Within DFT (LDA), YInN2 [R-3m] (on the lattice of ScInN2) is found to have a minimum optical phonon frequency ω<sub>min</sub> at the Γ point (imaginary modes negative) of 145.4 1/cm.
Within SevenNet-l3i5 (machine-learned potential), IrPdNi2Si4 [Pm, monoclinic] is found to have a minimum optical phonon frequency ω<sub>min</sub> at the Γ point (imaginary modes negative) of 74.20 1/cm.